{"compound": "RhTeBr", "space_group": "P3m1", "system": "ultrathin sheet, 1 ML", "method": "r2SCAN meta-GGA", "calculated band gap [eV]": 1.71}
{"compound": "MgZnAl₄O₈", "space_group": "Amm2", "method": "SevenNet-0+D3(BJ) (machine-learned potential)", "volume [Å³/atom]": 8.7}
{"compound": "Hf₂TiTe₆", "space_group": "C2/m", "system": "ultrathin sheet, 2 layers thick", "method": "HSE06+D3(BJ)", "calculated band gap [eV]": 0.00}
{"compound": "MgSeO₄", "space_group": "I4̄", "system": "point defect S_Se, substitution level 1/8", "method": "r2SCAN meta-GGA", "lattice constant a [Å]": 5.345, "lattice constant c [Å]": 7.698, "mean distance from the doped site to its 4 nearest neighbours [Å]": 1.473, "change in volume per atom [%]": -1.029}
{"compound": "Hf3Te", "space_group": "I-4", "system": "(100) surface, 11.1 Å film", "method": "r2SCAN meta-GGA", "calculated band gap [eV]": 0.00}
{"compound": "Co₂Ni₃Si₁₀", "space_group": "Immm", "method": "DFT (PBEsol)", "energy of formation [eV/atom]": -0.54}
{"compound": "BaTeSe₂ (001)", "space_group": "C2/c", "system": "t_film = 7.2 Å", "method": "DFT (PBEsol)", "surface energy [J/m2]": 0.27}
{"compound": "MoCo₄Pt", "space_group": "F4̄3m", "system": "point defect V_Pt×, supercell size: 24 atoms", "method": "DFT (PBEsol)", "density of states within about 0.4 eV of the Fermi level [states/eV per atom]": 1.448, "spin polarisation near the Fermi level [%]": -43.99, "net spin moment of the cell [μB]": 11.96, "largest spin moment on one atom [μB]": 0.925}